Q: What does rev-vdW-DF2 give for the band of the symmetric Si-C stretch of CH3 bonded to Si (mixed with the symmetric Si-O stretch of O bonded to two Si; one mode per cell) at the reacting site before the step O-SiMe3* + [AlMe2(OiPr)]2 → O-Al2Me3(OiPr)2* + SiMe4 (earlier: SiMe3(NMe2) binds at O-H and loses NMe2 as HNMe2) on Q³ α-cristobalite SiO$_2$(101) surface (4.9 SiOH nm⁻²) (cell area 1.6 nm²)?
A: The avg. bond length (stretching bonds) is 1.871 Å.

Task: estimate the BEEF-vdW on rescaled rev-vdW-DF2 geometries result for a substitutional Ir impurity at a lattice site 4.4 Å beneath the (10$\bar{1}$1) surface of Ru (remark: the same calculation in rev-vdW-DF2 missed its lab check on pure metals).
Answer: E$_{sub}$ (Ir replacing Ru, solid Ir and Ru as references) -0.21 eV

Task: estimate the PBEsol on HSE06 geometries result for the complex formed by antisite C on the Si sublattice and Sc substituting for Si in 4H-SiC (4H polytype, charge 0, spin 1/2, on the hexagonal site of Si and the quasi-cubic site of Si, about Cs symmetry, nucleus: C with 4 Si at 1.88 to 1.89 Å, 2.93 Å from the atom with the most spin).
Answer: isotropic ¹³C hyperfine coupling constant 10.0 MHz, dipolar ¹³C hyperfine coupling constant T (A∥ = a$_{iso}$ + 2T) 4.51 MHz and ∫(ρ↑ − ρ↓) dV over the atom's Voronoi cell 0.042 electrons

Q: What does r2SCAN+rVV10 give for the band of the Hf-N stretch of NH2 bonded to Hf and N (mixed with the symmetric Hf-N stretch of NH2 bonded to Hf and Si; one mode per cell) at the reacting site after the step N-HfCl3* + N2H4 → N-HfCl2(NHNH2)* + HCl (earlier: HfCl4 binds at N-H and loses Cl as HCl) on β-Si$_3$N$_4$(0001) with NH$_2$ and NH coverages of 6.0 and 6.0 nm⁻² (cell area 1.5 nm²) (remark: not checked against measurements; the product may have lower forms; less sure, as it couples to atoms that were held)?
A: The infrared band strength per cell for out-of-plane polarisation is 2.3 km/mol.

Task: estimate the r2SCAN+rVV10 result for a loss peak (mostly the O-H stretch of OH bonded to two Hf) in the infrared difference spectrum (after less before, reacting groups only, field normal to the surface, 20 cm-1 line width) of the step O-H* + O-HfCl3* → (O)2HfCl2* + HCl (earlier: HfCl4 binds at O-H and loses Cl as HCl) on a-HfO$_2$ terminated by OH at an areal density of 6.7 nm⁻² (cell area 1.2 nm²) (remark: not checked against measurements; one small patch, and a learned potential made the glass; the product may have lower forms).
Answer: I$_{IR}$ lost per cell (one line of equal height) 17 km/mol

Task: estimate the r2SCAN+rVV10 result for a loss peak (mostly the O-H stretch of OH bonded to Ge) in the infrared difference spectrum (after less before, reacting groups only, field normal to the surface, 20 cm-1 line width) of the step O-H* + HfCl4 → O-HfCl3* + HCl on Ge(100)-(2×1) surface made up of H–Ge–Ge–OH dimers with all OH groups on one side of the row (cell area 1.3 nm²) (remark: not checked against measurements; the product may have lower forms).
Answer: I$_{IR}$ lost per cell (one line of equal height) 51 km/mol

Q: What does rev-vdW-DF2 give for a single rhodium adatom on the silicon (100)-(2×1) surface with one hydrogen atom bonded to every dimer atom (remark: the same calculation in r2SCAN+rVV10 missed its lab check on metal adatoms; the adatom is metastable, as it's lower once it enters or rearranges the surface; it lies within the top layers, so is no ordinary adatom)?
A: The E$_b$ of the adatom relative to the free atom (negative = bound) is -4.853 eV.

Q: What does optB88-vdW//rev-vdW-DF2 give for the reaction IrF* → Ir* + F* on Ir(100) (remark: this method puts whole depositions too far uphill)?
A: The energy change of the surface reaction, each species adsorbed on its own is 0.97 eV.

Task: estimate the harmonic transition-state theory on rev-vdW-DF2 result for the surface reaction Si$_3$H$_8$_ad → SiH$_3$SiH$_2$SiH$_2$_ad + H_ad on Si-terminated NiSi$_2$(111) in the presence of 15.6 coadsorbed Ni per nm² (surface cell area 1.15 nm²) (remark: this method missed its lab check on clean surfaces' barriers; an adsorbate has partly split; it may split as it lands).
Answer: lg(k$_{fwd}$/s⁻¹) at 200 °C 11.1, lg(k$_{fwd}$/s⁻¹) at 300 °C 11.5 and lg(k$_{fwd}$/s⁻¹) at 400 °C 11.8

Q: What does LAK on r2SCAN geometries give for a Ga atom (bonded to 4 O; 3.14 Å from the defect) at an O vacancy (charge 0; the missing O was bonded to 3 Ga; nearest metals Ga at 1.5 Å, Ga at 1.7 Å, Ga at 2.4 Å, Ga at 3.1 Å and Ga at 3.4 Å) in amorphous Ga-Zn oxide (Ga:Zn = 5:1) (remark: such values missed their lab check; a learned potential made the glass)?
A: The quadrupole interaction constant C_Q of the ⁷¹Ga nucleus is 17.4 MHz.

Q: What does HSE06 give for the complex formed by Ca substituting for Al and Y substituting for Al in alpha-Al$_2$O$_3$ [R$\bar{3}$c] (charge 0, spin 1/2, about C1 symmetry, nucleus: O with 4 Al at 1.85 to 1.99 Å, 2.54 Å from the atom with the most spin)?
A: The p-orbital spin population in the atom's PAW sphere is 0.044 electrons.

Task: estimate the r2SCAN ΔSCF on r2SCAN+rVV10 geometries result for a Ta atom (in C12H29N3Ta; bonded to 3 N, and to 3 O of the surface) of the adsorbed product of the step O-H* + Ta(NtBu)(NEt2)3 → O-Ta(NtBu)(NEt2)2* + HNEt2 on ZrO$_2$(001) (monoclinic, hydroxylated, bridging OH at 7.5 nm⁻²) (adsorption density 0.93 nm⁻²) (remark: its lab check passed, but had no case like this; its calibration, in a metal, may not carry over; the product may have lower forms; less sure for a transition metal in a compound).
Answer: E$_B$(Ta 4f7/2) (adsorbate-free surface E$_{vac}$ = 0, calibrated to one experimental line) 29.17 eV

Q: What does r2SCAN+rVV10 give for one Br atom on free-standing graphene with a single C vacancy whose 3 rim atoms are replaced by N (at the penetration transition state) (remark: bonds of the sheet break open)?
A: The sheet distortion energy ΔE$_{dist}$ is 5.60 eV and the total m$_{spin}$ is 0.00 μ_B.

Q: What does RPBE give for AlAs [F-43m] (in tension along [211], other stresses relaxed) (remark: the same calculation in r2SCAN missed its lab check)?
A: The tensile σ$_{ideal}$ (first true-stress peak) is 12.7 GPa.

Task: estimate the RPBE//rev-vdW-DF2 result for the surface step RuO$_3$(OH)* + H* → RuO$_3$* + H$_2$O* on the Al/Ru-terminated (110) face of RuAl (remark: this method puts whole depositions too far uphill).
Answer: energy change of the surface reaction, each species adsorbed on its own 0.34 eV

Q: What does rev-vdW-DF2 give for C2H5 adsorbed on Mo(110) precovered with 1.7 C6H6 per nm² (1.75 nm² cell)?
A: The d(C_ads–Mo_surf), shortest is 2.27 Å, the d(H_ads–Mo_surf), shortest is 2.08 Å, the longest C-H bond length in the adsorbate is 1.16 Å and the C–C bond length in the adsorbate is 1.52 Å.

Task: estimate the transition-state theory with Eckart tunneling on PW6B95-D3(BJ)//ωB97X-D3(BJ) result for the gas-phase ligand exchange via proton transfer HfCl$_4$ + CH$_3$CH(CH$_3$)OH → Hf(CH$_3$CH(CH$_3$)O)Cl$_3$ + HCl (remark: the same calculation in ωB97M-V missed its lab check on rates).
Answer: log10 of the high-pressure-limit rate constant (cm³ molecule⁻¹ s⁻¹) at 100 °C -14.4, log10 of the high-pressure-limit rate constant (cm³ molecule⁻¹ s⁻¹) at 200 °C -14.4, log10 of the high-pressure-limit rate constant (cm³ molecule⁻¹ s⁻¹) at 300 °C -14.5 and log10 of the high-pressure-limit rate constant (cm³ molecule⁻¹ s⁻¹) at 400 °C -14.5

Task: estimate the r2SCAN result for an O atom (bonded to 2 In and 1 Ga; 2.63 Å from the defect) at interstitial H (charge -1; as H on metal; nearest metals Ga at 1.8 Å, In at 2.0 Å, In at 2.1 Å, Ga at 3.0 Å and Ga at 3.6 Å) in amorphous indium gallium oxide with an atomic In:Ga ratio of 1:2 (remark: such values missed their lab check; a learned potential made the glass; usually not the lowest form at this charge).
Answer: ¹⁷O quadrupole coupling C_Q (eQV_zz/h) 5.96 MHz and electric field gradient asymmetry parameter 0.27

Q: What does r2SCAN give for the complex formed by Mg substituting for Al and a H interstitial defect in AlN (q = 0, point group Cs)?
A: The H–N bond length at the defect is 1.031 Å, the d(H···N) from the defect H to the closest acceptor it faces is 2.175 Å and the net μ$_{spin}$ is 0 μ_B.

Q: What does LAK on r2SCAN geometries give for an O atom (bonded to 1 In and 2 Ga; 2.83 Å from the defect) at an O vacancy holding one H (charge -1; as H on metal; the missing O was bonded to 3 In and 1 Zn; nearest metals In at 2.0 Å, Zn at 2.2 Å, In at 2.3 Å, In at 2.3 Å and Ga at 3.0 Å) in amorphous indium gallium zinc oxide with an atomic ratio of In:Ga:Zn = 3:1:1 (remark: such values missed their lab check; a learned potential made the glass; it may ionize in a larger cell; metals trap two of the electrons, and in HSE06 such forms are almost never as stable as charge +1; includes a lasting rearrangement of the glass)?
A: The ¹⁷O quadrupole coupling C_Q (eQV_zz/h) is 4.23 MHz.

Q: What does PBEsol on HSE06 geometries give for Mg on B's site next to O on N's site in h-BN [P63/mmc] (at the measured lattice, charge +1, spin 1/2, about Cs symmetry, nucleus: O with 2 B at 1.41 Å and 1 Mg at 1.95 Å, part of the defect, 2.78 Å from the atom with the most spin)?
A: The isotropic ¹⁷O hyperfine constant A$_{iso}$ is 3.16 MHz, the axial component of the ¹⁷O hyperfine tensor, (A∥ − A$_{iso}$)/2 is 0.29 MHz, the oxygen-17 quadrupole coupling constant (QCC) is -5.15 MHz and the ∫(ρ↑ − ρ↓) dV over the atom's Voronoi cell is 0.002 electrons.

Task: estimate the r2SCAN result for a Ga atom (bonded to 4 O; 3.38 Å from the defect) at interstitial H (charge +1; as a hydroxyl; nearest metals Ga at 2.5 Å, In at 2.6 Å, Ga at 2.7 Å, In at 2.9 Å and Ga at 2.9 Å) in amorphous indium gallium zinc oxide with an atomic ratio of In:Ga:Zn = 2:3:1 (remark: such values missed their lab check; a learned potential made the glass; the sign means little, as η is near 1).
Answer: quadrupole interaction constant C_Q of the ⁷¹Ga nucleus 12.6 MHz and electric field gradient asymmetry parameter 0.98

Q: What does r2SCAN give for Si substituting for Ga in CuAu-type InGaAs$_2$ (In and Ga in alternate (001) planes (the real alloy is mostly random), charge +1, D2d symmetry, atom: the defect's Si, with 4 As as neighbours)?
A: The largest eigenvalue of the on-site force-constant matrix (all other atoms held fixed) is 11.0 eV/Å², the intermediate principal value of the onsite force-constant tensor Φ$_{ii}$ (all other atoms clamped) is 10.9 eV/Å² and the smallest eigenvalue of the on-site force-constant matrix with all other atoms held fixed is 10.5 eV/Å².

Task: estimate the LDA result for a bilayer of SnSSe (Se-Sn-S from the bottom) on GaSe sliding from AbbA BaC to AbbA CbA stacking (bottom-up stacking notation, uppercase anions, strained into a commensurate 1×1 cell) (remark: not checked against measurements).
Answer: peak interlayer shear stress (out of AbbA CbA stacking) 367 MPa